Q: What does r²SCAN give for a tetragonal Sc2Cu2Zn(1 0 0) slab (space group P4/mbm) (10.5 Å film)?
A: The average nearest-neighbor distance is 2.579 Å, the film thickness measured between the outermost atomic centers is 9.101 Å and the shortest nearest-neighbor distance is 2.486 Å.

Q: What does r²SCAN give for a hexagonal Ca2AgAuAs2(11-20) slab (space group P-6m2) (4.4 Å film)?
A: The average nearest-neighbor distance is 2.666 Å, the film thickness measured between the outermost atomic centers is 2.636 Å and the shortest nearest-neighbor distance is 2.533 Å.

Q: What does r²SCAN give for the (10-11) surface of Ti4Ir2Co (space group R-3m) (10.9 Å film) (remark: doubtful)?
A: The average nearest-neighbor distance is 2.525 Å, the film thickness measured between the outermost atomic centers is 9.950 Å and the shortest nearest-neighbor distance is 2.392 Å.

Task: estimate the PBEsol result for a slab model of the (101) surface of GdCo2B2 (about 10 Å thick, with Pt for the outermost Co).
Answer: average nearest-neighbor distance 2.149 Å, thickness d from the bottommost to the topmost atom 8.765 Å and minimum distance d_min from a substitution site to any atom in the rest of the slab 2.010 Å